DFT results

formula  symmetry  case  method  remark  result
WSi2  I4/mmm  Li on W's site, rich limits set by the pure elements or spontaneous vacancies, ignoring other compounds  RPBE on r²SCAN geometries  not checked against measurements; may not be converged with the cell's size  solution energy (W-rich, Li from bulk Li) 2.00 eV; solution energy (Si-rich, Li from bulk Li) 1.09 eV
sp²-bonded amorphous BN  -  one N2 molecule, lowest-energy site in one cell, centered 2.74 Å from the nearest atom of the pristine glass, shortest contact N–B 2.82 Å  r²SCAN on r²SCAN+rVV10 geometries  not checked against measurements; the glass is a bond-switching model; for the intact gas, which may also react with the glass  solution energy (from the free gas, negative if bound) 0.37 eV
cubic CTa  Fm3̄m  Liᵢ  optB86b-vdW on r²SCAN geometries  not checked against measurements  solution energy (against bulk Li) 4.38 eV
single La impurity atom in H-free SiOC glass with 9% C  -  q = +3, EF = Eg/2 above the VBM, average of the lowest-energy sites of all cells  r2SCAN  not checked against measurements; the glass is a bond-switching model  solution energy (against bulk La) -0.33 eV; solution energy (against a free La atom) -4.26 eV